First-principles data

perturbation theory (r2SCAN) gives orthorhombic CdAsP (I2_12_12_1) (temperature: 600, bands: hse06, carriers: electrons, doping: 19) an electronic permittivity, as AMSET was given it of 11.0.
Boltzmann equation in r2SCAN+rVV10 gives Tl4In8SnSi2Te19 (C2) (temperature: 300) a mean lattice thermal conductivity at 300 K by the Boltzmann equation in r2SCAN of 0.26 W/(m K), a lattice thermal conductivity in its worst direction at 300 K by the Boltzmann equation in r2SCAN of 0.22 W/(m K), a ratio of the best direction's lattice thermal conductivity to the worst's at 300 K by the Boltzmann equation in r2SCAN of 1.47, a mean width of the phonons, as a share of their frequency, in r2SCAN with dispersion forces at 300 K of 4.1 % and a share of the lattice thermal conductivity that is tunnelling between modes in r2SCAN with dispersion forces at 300 K of 43 %.
r2SCAN+rVV10 gives monoclinic Be2PH (P2_1/c) a volume of 10.5 Å³/atom.
DFT-r2SCAN predicts that Re4Al3 (I4/mmm) has a density of 13.82 g/cm³, an energy above competing phases of 229 meV/atom, a cohesive energy of 5.96 eV/atom and a states at Fermi level of 0.84 per eV per atom.